When ZnLa2 in C2/c, #15 is calculated with optB88-vdW (remark: doubtful: it includes the strain energy of another functional's geometry), the formation energy is -0.13 eV per atom.

When BaCdSn2Te4 in P2/m (on the lattice of BaSrSn2Te4) is calculated with HISS+SOC (remark: doubtful: so small a gap may close between the k-points), the calculated band gap is 0.02 eV.

We ran GGA-PBEsol on magnesium tin nitride (MgSnN2) in I-42d, #122 (remark: without LO-TO splitting) and found that its highest zone-center phonon frequency is 639 cm⁻¹.

We ran PET-OMAD-S (machine-learned potential) on TaV2N3 in R32, #155 (remark: without LO-TO splitting) and found that its highest zone-center phonon frequency is 655 cm⁻¹.

We ran DFT-LDA on Ni4InGe3 in Im-3m (on the lattice of Ni4AlGe3) and found that its net magnetic moment is 0.00 μB per atom.

When ordered Mg0.8Cd0.2S in I-4m2, #119 is calculated with r2SCAN meta-GGA, the mean electron effective mass is 0.29 electron masses.

Experiment gives unstrained Nb2O5 (amorphous) a static permittivity of 41.4 (ac value). We ran r2SCAN meta-GGA on R-niobium pentoxide (-3% [001] uniaxial strain) and found that its static dielectric constant is 85.7.

When ZrSi3C4 in P-4m2, #115 is calculated with GGA-PBEsol, the volume is 11.7 Å³ per atom.

We ran HSE06 hybrid DFT on TaCu3 in Pm-3m, #221 (keeping the TaCo3 lattice) and found that its lowest optical phonon at the zone centre (negative if imaginary) is 133.9 cm⁻¹.

When MnCo2Al3 in P4/mmm, #123 is calculated with SOGGA, the formation energy is -0.49 eV per atom.

When cesium tellurate (Cs2TeO4) in I4/mmm, #139 is calculated with MACE-MPA-0 (machine-learned potential), the bulk modulus is 32 GPa.

We ran r2SCAN meta-GGA on Ge2SnSSe2 in I4mm, #107 and found that its density is 5.256 g/cm³, its mean distance to the nearest neighbour is 2.601 Å and its mean distance from Ge to its 6 nearest neighbours is 2.871 Å.

When ordered Mg0.25Cd0.75S in P3m1, #156 is calculated with DFT-LDA, the formation energy is -0.90 eV per atom.

We ran DFT-LDA on TiMnRhGe in F-43m, #216 and found that its shear modulus (Hill average) is 108.5 GPa, its Young's modulus (Hill average) is 283.8 GPa, its elastic constant C11 is 399.9 GPa, its elastic constant C12 is 167.9 GPa, its elastic constant C44 is 103.8 GPa and its Poisson's ratio (Hill average) is 0.307.

When Fe2Ni3Au in P4/mmm is calculated with SevenNet-l3i5 (machine-learned potential) (remark: without LO-TO splitting), the highest zone-center phonon frequency is 311 cm⁻¹.

We ran HSE06 hybrid DFT on ordered Mg0.875Cd0.125O in R-3m, #166 (keeping the Mg7ZnO8 lattice) and found that its calculated smallest direct gap is 4.408 eV.

When ordered Ca3Mg0.5Cd1.5In in I4mm, #107 (keeping the Ca6MgCd3Al2 lattice) is calculated with HSE06 hybrid DFT, the density of states within about 0.4 eV of the Fermi level is 0.472 states/eV per atom.

When SrBiPO6 in P312, #149 (keeping the BaBiPO6 lattice) is calculated with r2SCAN meta-GGA, the calculated band gap is 1.89 eV.

We ran DFT-LDA on Al3BN2P2 in P-4m2 (+1.6% biaxial strain in the (001) plane) (remark: without LO-TO splitting) and found that its highest zone-center phonon frequency is 717 cm⁻¹.

When ordered CuGa0.5Al0.5Te2 in I-4, #82 is calculated with WC, the hole mass (harmonic mean over directions) is 0.195 m_e.

We ran GGA-PBEsol on InGaTe in P3m1, #156 (+2% strain along [0001], no Poisson relaxation) (remark: without LO-TO splitting) and found that its highest zone-center phonon frequency is 137 cm⁻¹.

We ran PBEsol+DMFT on KBaRu2O6 in Pmmm, #47 (keeping the KBaTi2O6 lattice) and found that its largest lasting moment of a d shell in the paramagnet is 1.166 μB, its largest instantaneous moment of a d shell is 1.916 μB and its mass enhancement of the quasiparticles is 2.340.

We ran r2SCAN meta-GGA on CdZnGeSe4 in I-4 (-1.2% uniaxial strain along [100]) and found that its static dielectric constant is 10.2.

We ran GGA-PBEsol on Ba2AlGeP in P2_1/m, #11 and found that its bulk modulus is 36 GPa.